Calculated properties

exit-channel complex of the gas-phase MoF5 + AlH3 → MoHF4 + AlH2F ligand exchange, doublet by ωB97X-D3(BJ) => Al-F distance (bond that the reaction forms) 1.65 Å, Al-F Mayer bond order (bond that the reaction forms) 1.11
3-monolayer-thick WS2 film stacked as AbA CaC AbA, sites lettered from the bottom, anions in capitals, in an applied vertical field D/ε0, positive upward, atoms held fixed, steps are vacuum above minus below, without the applied field's own drop by rev-vdW-DF2 (remark: not checked against measurements) => electrostatic potential step at 2 V/nm 3118.3 mV
Au_5 cluster adsorbed on Cu(100), lowest form found, unreacted with the surface by RPBE (remark: the same calculation in r2SCAN+rVV10 missed its lab check; a larger cell may hold a lower, longer shape) => binding energy per atom against isolated adatoms (positive if bound) 0.05 eV, energy to detach one atom as an isolated adatom 0.10 eV, energy per atom relative to the bulk metal -0.25 eV, binding energy per atom against free atoms (positive if bound) 2.71 eV, energy to split into adsorbed clusters of 3 and 2 atoms 0.00 eV
GeH(GeH3)F–GeH3 in an aqueous environment, before any attack on the bond shown by the dash by ωB97M-V/SMD//B3LYP-D4 => Ge-Ge Wiberg bond order (bond to the leaving group) 0.97, intrinsic atomic orbital charge on the central Ge 0.63 e, intrinsic atomic orbital charge on the leaving Ge 0.28 e, HOMO energy -9.342 eV, LUMO energy (may be a diffuse state) 1.012 eV
β-Si3N4 [P63/m], interstitial Pt, charge -1, spin 1/2, about C3h symmetry by PBEsol on HSE06 geometries (remark: this charge is never the stable one) => net spin on all the N atoms 0.51 electrons, net spin on all the Pt atoms 0.35 electrons, net spin on all the Si atoms 0.13 electrons
the aqueous cleavage of the Si-Br bond of SiH3-Br by F⁻, 3 further explicit waters, etchant at 1 mol/L, associative path by ωB97M-V/SMD//B3LYP-D4 (remark: this method missed its lab check; rough, as its top isn't a saddle) => Gibbs energy barrier at 25 °C (largest rise from the reactants or any minimum reached first) 30.7 kJ/mol, log10 of the Eyring rate per bond in s⁻¹ (25 °C, 1 mol/L of etchant) 7.4
gaseous Mo(C9H15N2Si)2O2 (C9H15N2Si has SMILES Cc1cccc([N-][Si](C)(C)C)n1), from the crystal with space group P21/c, 4 formula units per primitive cell by rev-vdW-DF2 => dipole moment 5.26 D, mean Mo-O bond length 1.715 Å, mean Mo-N bond length 2.224 Å
amorphous RuO2 film on Ru(0001) bearing 3.8 OH/nm² (model of the native oxide on Ru), tricarbonyl(trimethylenemethane)ruthenium adsorbed, 1.57 nm² cell by RPBE//r2SCAN+rVV10 (remark: not checked against measurements; includes a change of the surface's moments; its electronic state is in doubt; one patch of a glass that a learned potential made; the adsorbed molecule has a nearly broken bond) => molecular adsorption energy (negative if bound) 1.59 eV
aqueous cleavage of the Si-N bond of Si(OH)3-NH2 (a cluster model of silicon nitride) by acetic acid, 3 further explicit waters, etchant at 1 mol/L, associative path by PBE0-D3(BJ)/SMD//B3LYP-D4 (remark: this method missed its lab check) => Gibbs energy of the reactant complex relative to the separated reactants (25 °C) -3.0 kJ/mol, Gibbs energy of the first transition state relative to the separated reactants (Si-O forms, 25 °C) 10.2 kJ/mol, Gibbs energy of the intermediate relative to the separated reactants (adduct, 25 °C) -14.7 kJ/mol, Gibbs energy of the second transition state relative to the separated reactants (Si-N breaks, 25 °C) 17.7 kJ/mol, Gibbs energy of the product complex relative to the separated reactants (25 °C) -19.3 kJ/mol
the gas-phase reaction ZrI4 + H2S → ZrI3(SH) + HI by CCSD(T)//PBE0-D3(BJ) (remark: not checked against measurements; the barrier from the reactants' complex may be much higher) => activation enthalpy at 298 K (one step, from separated reactants) 68.7 kJ/mol
H-passivated Si(001)-(2×1) with +3.0% biaxial in-plane strain, reaction H* + H* → H2(g) (recombinative desorption) at neighbouring atoms of two dimers in one row (Si-H and Si-H), 2.51 nm² cell by transition-state theory on rev-vdW-DF2//r2SCAN+rVV10 (remark: r2SCAN+rVV10 missed its lab check on barriers) => log10 of the rate constant of crossing the barrier in s⁻¹ (400 °C) -1.4, log10 of the rate constant of crossing the barrier in s⁻¹ (600 °C) 2.1, log10 of the rate constant of crossing the barrier in s⁻¹ (800 °C) 4.3, log10 of the rate constant of crossing the barrier in s⁻¹ (1000 °C) 5.9
AgCl(100), reaction Ag(NH3)* + NH3(g) → Ag(NH3)2* at a top Ag atom (originally bonded to 4 Cl), 1.81 nm² cell by r2SCAN+rVV10 (remark: not checked against measurements; a state is an ion pair, not a neutral adsorbed molecule; a state may be metastable; the whole slab distorted, so it may not be the real surface) => reaction energy of the ligand's uptake -0.57 eV
Ge-substituted ZrO2 (monoclinic, P21/c) with a Ge cation fraction of 6.25%, clamped to the polar phase's (001) plane at -2% biaxial strain, in its own lowest orientation, one quasi-random Zr30Ge2O64 cell by PBEsol (remark: not checked against measurements) => shortest edge of the pseudocubic cell 4.932 Å, middle edge of the pseudocubic cell 5.173 Å, longest edge of the pseudocubic cell 5.369 Å
NH adlayer on the Si-terminated ZrSi2(021) surface (c < a < b), 0.92 nm² cell by rev-vdW-DF2 (remark: not checked against measurements; the surface itself rearranges; may be far too high, as forms that rebuild the surface were set aside) => mean formation energy per adsorbate (15.3 per nm², against NH3(g) and H2(g)) -0.37 eV, mean formation energy per adsorbate (16.4 per nm², against NH3(g) and H2(g)) -0.30 eV
single copper adatom on Ta(110) whose surface layer is a quarter Ga by transition-state theory on r2SCAN+rVV10 (remark: not checked against measurements; the added element's arrangement is assumed; the prefactor is assumed, and may be tenfold off) => rate per path of exchange with a surface atom (25 °C) 0.24 s⁻¹, rate per path of exchange with a surface atom (100 °C) 100 s⁻¹, rate per path of exchange with a surface atom (250 °C) 110000 s⁻¹, rate per path of exchange with a surface atom (400 °C) 5.1e+06 s⁻¹
(2×2)-O/Ru(0001) (0.25 ML, hcp hollow), surface Ru atom (bonded to 9 Ru, and to F of the adsorbate; 1.2 Å below the adsorbate-free surface's top heavy atom) beside reacted hexafluorobutadiene (split into F (on Ru) and C4F5 (on O and Ru)), coverage 0.99 per nm² by PBEsol ΔSCF on r2SCAN+rVV10 geometries (remark: its lab check passed, but had no case like this; other products may be lower) => core-level Ru 3d5/2 binding energy (from the Fermi level, calibrated to one measured line) 279.74 eV, core-level Ru 3d5/2 binding-energy shift (relative to the substrate's own line) -0.25 eV
freestanding anatase (I41/amd) TiO2 (100) slab with 8 cation layers, 2×1 cell, with 7 HF taken up on each face per 72 Å² cell by r2SCAN on r2SCAN+rVV10 geometries (remark: not checked against measurements; these methods wrongly put other TiO2 phases below rutile) => energy relative to the bulk rutile (P42/mnm) phase and free HF at 0 K -318.0 meV per cation, energy of the crystal that it was cut from relative to the bulk rutile (P42/mnm) phase -42.5 meV per cation
Ni3Si [Pm-3m, cubic], V_Si–F complex, F next to 12 Ni, including the vacancy's formation, F taken from F2 gas, removed Si referred to the pure element by RPBE on rescaled r2SCAN geometries (remark: not checked against measurements; it has a very soft mode at the vacancy, so its vibrations are rough) => solution energy (with zero-point energy from r2SCAN) 2.58 eV
gaseous RuF4, name: ruthenium tetrafluoride by binary-encounter-Bethe (BEB) theory on Hartree-Fock orbitals with an ωB97M-V threshold (remark: not checked against measurements; Hartree-Fock's electronic state may differ from DFT's) => total electron-impact ionization cross section at 15 eV 0.162 Å², total electron-impact ionization cross section at 20 eV 0.821 Å², total electron-impact ionization cross section at 30 eV 3.08 Å², total electron-impact ionization cross section at 50 eV 5.71 Å², total electron-impact ionization cross section at 70 eV 6.89 Å², total electron-impact ionization cross section at 100 eV 7.55 Å²
Zr in place of Hf at the 180° domain wall on (100) in polar orthorhombic (Pca21) HfO2, with the tetragonal pattern kept and the polar layers in register, charge 0, defect at (0, 0, 0) of the non-polar parent's cell, one defect per 51 Å² of wall, wall moving with oxygen staying in its cation tetrahedron by HSE06 on r2SCAN+rVV10 geometries (remark: not checked against measurements; depends on the cell's width) => barrier for the same area of wall without the defect 0.337 eV
the gas-phase dissociative ionization e⁻ + AsH(tBu) → AsH⁺ + tBu + 2 e⁻ by PBE0-D3(BJ)//ωB97X-D3(BJ) (remark: not checked against measurements) => thermochemical threshold energy at 0 K 11.77 eV
SiH(CH3)2* dissociation to Si(CH3)2* + H* at the (111) surface of iridium by harmonic transition-state theory on rev-vdW-DF2 (remark: this method missed its lab check on barriers; no saddle was found on the path) => log10 of the forward rate constant in s⁻¹ (200 °C) 13.0, log10 of the forward rate constant in s⁻¹ (300 °C) 13.1, log10 of the forward rate constant in s⁻¹ (400 °C) 13.1, log10 of the backward rate constant in s⁻¹ (300 °C, per site at unit coverages) 3.0
O-vacancy defect in amorphous InGaZnO4, 168-atom sample no. 4 by HSE06 + transition-state theory with r2SCAN prefactors (remark: a learned potential made the glass; not checked against measurements) => activation energy of the defect's diffusivity (charge +2, 100 to 400 °C) 1.51 eV, log10 of the diffusivity's Arrhenius prefactor in cm²/s (charge +2, 100 to 400 °C) -1.0
gaseous SnClI2⁺, singlet, cation of: chlorodiiodotin by ωB97X-D3(BJ) => harmonic wavenumber (mode 1 of 6 in ascending order) 55 cm-1, harmonic wavenumber (mode 2 of 6 in ascending order) 84 cm-1, harmonic wavenumber (mode 3 of 6 in ascending order) 90 cm-1, harmonic wavenumber (mode 4 of 6 in ascending order) 211 cm-1, harmonic wavenumber (mode 5 of 6 in ascending order) 298 cm-1, harmonic wavenumber (mode 6 of 6 in ascending order) 444 cm-1
an isolated pair of neutral Cl and Os atoms, lowest electronic state found, relative to the separate atoms by scalar-relativistic LDA (remark: not checked against measurements) => interaction energy (0.3 Å apart) 7504.3 eV, interaction energy (0.35 Å apart) 5021.4 eV, interaction energy (0.4 Å apart) 3470.3 eV, interaction energy (0.45 Å apart) 2443.6 eV, interaction energy (0.5 Å apart) 1755.4 eV, interaction energy (0.6 Å apart) 967.7 eV
amorphous In-Ga-Zn-O (In:Ga:Zn = 3:1:2), In atom (neighbours O at 2.14, 2.14, 2.18, 2.23, 2.34 and 2.35 Å; nearest metal In at 3.13 Å; 4.42 Å from the defect) at an O vacancy (charge +1; the missing O was bonded to 3 In; nearest metals In at 2.0 Å, In at 2.0 Å, In at 2.2 Å, Ga at 3.5 Å and Zn at 3.7 Å) by LAK on r2SCAN geometries (remark: not checked against measurements; a learned potential made the glass; the isotropic part lacks core polarization; this form is never the stable one in HSE06) => isotropic ¹¹⁵In hyperfine coupling 109 MHz, principal ¹¹⁵In hyperfine value (smallest in size) 105 MHz, principal ¹¹⁵In hyperfine value (middle in size) 106 MHz, principal ¹¹⁵In hyperfine value (largest in size) 116 MHz
rock salt-type Al0.67Sc0.33N:Lu (2.08% of cations), stress-free, one quasi-random Al31Sc16LuN48 cell by r2SCAN (remark: not checked against measurements) => lattice constant a 4.237 Å
gas-phase reaction BH2(nPr) → BH + C3H8 by ωB97M(2)//PBE0-D3(BJ) (remark: not checked against measurements) => activation enthalpy at 298 K (one step) 396.3 kJ/mol
N vacancy in a TiN(001)–a-SiO2–TiN(001) sandwich containing 1.7 surplus O atoms per nm², in the electrode's outer plane at interface 1, at a site bonded to 5 Ti, 8.6×10¹³ per cm² by HSE06 (remark: one site in one model; not checked against measurements) => formation energy at the electrode's Fermi level (against N2 molecules) 2.65 eV
methylated amorphous SiO2 (a model of SiOCH), with 2.8 Si-CH3 and 1.4 OH per nm², reaction O-H* + Hf(MeCp)2Me2 → O-Hf(MeCp)2Me* + CH4 (Hf(MeCp)2Me2 = dimethylbis(methylcyclopentadienyl)hafnium), 1.45 nm² cell, gas at 10 Pa by transition-state theory on rev-vdW-DF2//r2SCAN+rVV10 (remark: not checked against measurements; one patch of a glass that a learned potential made; the slab may have a lower form) => Arrhenius activation energy of desorption of the gaseous product (250 °C) 0.04 eV, log10 of the rate constant of desorption of the gaseous product in s⁻¹ (250 °C) 12.5
initially bare Si0.5Ge0.5(100), with buckled dimers (p(2×2)), after adsorbing 1.6 HCl per nm², reaction HCl(g) → HCl(surface, split or whole), 1.23 nm² cell by r2SCAN+rVV10 (remark: this method missed its lab check on metals; one random arrangement of the alloy) => mean reaction energy (from zero up to this coverage) -2.47 eV, mean reaction energy (from 0.8 per nm² up to this coverage) -2.48 eV
the reaction SiCl2F* → SiClF* + Cl* on Si-terminated tetragonal MoSi2(112) by RPBE//rev-vdW-DF2 (remark: not checked against measurements) => reaction energy (each species adsorbed separately) -0.08 eV